Compound & Case & Functional & Remark & Result \\
\hline
wurtzite gallium nitride & B–P defect pair (B_Ga–P_N), charge +1, spin 1/2, about Cs symmetry, nucleus: Ga with 4 N at 1.95 to 2.09 Å, 3.1 Å from the atom with the most spin & hybrid DFT (HSE06) & this charge is never the stable one & ⁶⁹Ga nuclear quadrupole coupling eQV_zz/h 20.2 MHz; electric field gradient asymmetry parameter 0.77; ∫(ρ↑ − ρ↓) dV over the atom's Voronoi cell -0.001 electrons; atomic s spin population ρ_s (PAW sphere) -0.001 electrons; p-projected spin magnetization within the atom's PAW sphere 0.001 electrons; atomic d spin population ρ_d (PAW sphere) 0.001 electrons \\
monoclinic gallium oxide & Re-on-Ga substitution, charge +1, spin 3/2, on the Ga site with 6 O at a mean 2.00 Å, about Cs symmetry, nucleus: Ga with 6 O at 1.91 to 2.13 Å, 3.11 Å from the atom with the most spin, mean of 2 alike & PBEsol on HSE06 geometries & - & ⁶⁹Ga nuclear quadrupole coupling eQV_zz/h 10.1 MHz; ∫(ρ↑ − ρ↓) dV over the atom's Voronoi cell 0.015 electrons \\